{"compound": "rhombohedral Sc2GeSe", "space_group": "R-3m", "method": "HSE12", "lowest Γ-point phonon frequency excluding acoustic modes (imaginary reported as negative) [cm^-1]": 141.4}
{"compound": "orthorhombic CuCoWTi", "space_group": "Pmmm", "system": "+2% uniaxial strain along [001], other dimensions held", "method": "MACE-MPA-0 (machine-learned potential)", "lowest Γ-point phonon frequency excluding acoustic modes (imaginary reported as negative) [cm^-1]": 66.00}